{"compound": "gaseous RuF3(NH2)⁻", "system": "quartet, anion of: amidotrifluororuthenium", "method": "ωB97X-D3(BJ)", "shortest center-to-ligand Ru-F distance [Å]": 1.906, "max. central atom-ligand distance d(Ru-F) [Å]": 1.937, "Ru–N interatomic distance [Å]": 1.943, "smallest angle subtended at ruthenium by two bonded fluorine atoms [deg]": 92, "maximum F-Ru-F angle [deg]": 177, "minimum bond angle θ(F–Ru–N) [deg]": 88}
{"compound": "gaseous RuF5", "system": "name: ruthenium pentafluoride", "method": "ωB97X-D3(BJ)", "shortest center-to-ligand Ru-F distance [Å]": 1.778, "max. central atom-ligand distance d(Ru-F) [Å]": 1.825, "smallest angle subtended at ruthenium by two bonded fluorine atoms [deg]": 89, "maximum F-Ru-F angle [deg]": 164}